Calculated properties

HISS gives an O vacancy near the interface of Si2N2O on Si(001) (0.3 Å into the amorphous Si2N2O from interface 1, at a site bonded to 2 Si) (remark: one site in one model; includes a wider rearrangement of the stack; not converged with the cell's size; the same calculation in HSE06 missed its lab check) an E_t − E_v (+2/0), Si of 0.33 eV.

ωB97M-V/C-PCM//B3LYP-D4 predicts that the aqueous cleavage of the Si-Ge bond of Si(GeH3)3-GeH3 (a cluster model of SiGe) by OH⁻ with N(CH3)4⁺ (3 further explicit waters, etchant at 1 mol/L, its parts already together, associative path) (remark: this method missed its lab check; ωB97M-V's barriers for Ge and SiGe are far above those from measured etch rates) has a largest free energy barrier at 25 °C measured from the reactants or any preceding minimum of 45.1 kJ mol⁻¹ and a log10 k (Eyring, per bond, k in s⁻¹, 25 °C, 1 M preassociated etchant) of 4.9.

r²SCAN on HSE06 geometries predicts that a defect pair of a vacancy on the Al sublattice and a Hf substitutional on Al in w-AlN (charge 0, spin 1, about Cs symmetry, nucleus: Al with 4 N at 1.87 to 1.89 Å, 1.89 Å from the atom with the most spin, mean of 2 alike) has a quadrupole coupling constant C_Q(²⁷Al) of 3.77 MHz and a net unpaired spin inside the atomic Voronoi polyhedron of 0.001 electrons.

PBEsol on HSE06 geometries gives a Re substitutional on Si in β-Si3N4 (charge +1, spin 1, about Cs symmetry, nucleus: N with 2 Si at 1.73 to 1.74 Å and 1 Re at 1.90 Å, 1.9 Å from the atom with the most spin, mean of 2 alike) a ¹⁴N Fermi contact hyperfine constant of -1.01 MHz, a dipolar hyperfine coupling T of ¹⁴N (A∥ = A_iso + 2T) of 2.85 MHz, a ¹⁴N nuclear quadrupole coupling constant of -1.46 MHz and a net unpaired spin inside the atomic Voronoi polyhedron of 0.160 electrons.

DFT (r2SCAN) predicts that a defect pair of a La substitutional on Zr and a F substitutional on O in ordered Hf0.5Zr0.5O2 [Pc, no. 7] (an ordered alloy, in its lowest form at each charge) (remark: not checked against measurements) has a defect relaxation volume for q = 0 of 13.2 Å³, a dE_f/dε for biaxial strain in the (001) plane, tension positive, q = 0 of -238 meV/% and a slope of defect formation energy vs. axial tensile strain, uniaxial stress in the [100] direction, q = 0 of -68 meV/%.

B2GP-PLYP-D3(BJ)//ωB97X-D3(BJ) gives the gas-phase dissociative ionization e⁻ + Cr(CO)4(OH2) → Cr(CO)3(OH2)⁺ + CO + 2 e⁻ (remark: not checked against measurements; a ground state's spin is unsure) a 0 K thermochemical threshold energy of 8.94 eV.

DFT-PBEsol predicts that wurtzite-type GaN with calcium substituted on 12.5% and germanium on 12.5% of the cation sites (stress-free, one quasi-random Ga36Ca6Ge6N48 cell) (remark: not checked against measurements) has a piezoelectric coupling coefficient k_t^2 of 2.3 %.

r²SCAN+rVV10//rev-vdW-DF2 predicts that the CH2C(C)CH* → CH2CC* + CH* step on Al-terminated D0₂₃ ZrAl3(110) (remark: the same calculation in rev-vdW-DF2 missed its lab check) has an E_a from the adsorbed reactant of 1.54 eV.

PBEsol ΔSCF on r²SCAN+rVV10 geometries predicts that an O atom (bonded to C and Si) of intact adsorbed Si(OEt)4 on distorted cubic TaN(100) without adsorbates (coverage 0.65 per nm²) (remark: its lab check passed, but had no case like this; the thin slab distorts; the surface is metastable, as it has a lower form; the slab is probably too thin, so it may be 0.4 eV off; the hole is probably overscreened in this small cell) has an O 1s BE (vs. E_F, one-point calibration to experiment) of 533.40 eV.

rev-vdW-DF2//r²SCAN+rVV10 gives F/Ru(10-10) with 8.7 F atoms nm⁻² adsorbed on the originally clean surface (0.92 nm² cell) (remark: its electronic state is in doubt; r2SCAN+rVV10 missed its lab check on level shifts; r2SCAN+rVV10's magnetism here may be an artefact) a surface work function of 6.61 eV and a work function change relative to the unmodified surface of 1.59 eV.

HSE06 on r²SCAN+rVV10 geometries predicts that wurtzite-type AlN with boron substituted on 8.33% and lanthanum on 8.33% of the cation sites (stress-free, one quasi-random Al40B4La4N48 cell, lowest unconstrained path found for polarization reversal in 48 formula units) has a theoretical bandgap (at the transition state) of 3.54 eV.

HSE06 on r²SCAN geometries predicts that a Ga atom (bonded to 5 O; 3.80 Å from the defect) at an O vacancy (charge +2; the missing O was bonded to 1 In and 2 Ga; nearest metals Ga at 1.8 Å, Ga at 2.3 Å, In at 2.5 Å, In at 3.1 Å and In at 3.4 Å) in amorphous In-Ga oxide (In:Ga = 1:1) (remark: such values missed their lab check; a learned potential made the glass) has a ⁷¹Ga quadrupole coupling C_Q (eQV_zz/h) of 13.4 MHz.